Computed values

Compound  Symmetry  System  Theory  Result
alpha-GeSe  -  ε_biax = -1.5% in the (001) plane  rev-vdW-DF2  strain energy per atom 1.371 meV per atom; average in-plane normal stress (+ tensile, − compressive) -0.641 GPa
cubic Mg6Si2NF  Fm-3m, cubic  +1.6% biaxial strain parallel to (111), zero out-of-plane strain  LDA  strain energy per atom 4.144 meV per atom; average in-plane normal stress (+ tensile, − compressive) 2.797 GPa
delafossite ScCuO2  R-3m  +4.5% biaxial strain in the (11-20) plane  r²SCAN  strain energy per atom 50.47 meV per atom; average in-plane normal stress (+ tensile, − compressive) 13.56 GPa
HfGa2-type TiAl2  -  ε_biax = +0.75% in the (001) plane  EAM (force field)  strain energy per atom 0.928 meV per atom; average in-plane normal stress (+ tensile, − compressive) 1.164 GPa
AlGaTe2  Cm  +3% biaxial strain in the (001) plane  SevenNet-l3i5+D3(BJ) (machine-learned potential)  strain energy per atom 13.55 meV per atom; average in-plane normal stress (+ tensile, − compressive) 2.314 GPa
Cs2RbRhO6  Fm-3m  +1% biaxial strain in the (001) plane  SevenNet-0 (machine-learned potential)  strain energy per atom 0.611 meV per atom; average in-plane normal stress (+ tensile, − compressive) 0.446 GPa
monoclinic KAgHgS2  C2/m, monoclinic  ε_biax = +3% in the (010) plane  SevenNet-l3i5 (machine-learned potential)  strain energy per atom 4.984 meV per atom; average in-plane normal stress (+ tensile, − compressive) 0.862 GPa
triclinic Pb4H6Cl10Si4  P-1, triclinic  uniaxially strained by -2.4% along [100]  r2SCAN+D3(BJ)  strain energy per atom 0.736 meV per atom; uniaxial stress (+ tensile, − compressive) -0.386 GPa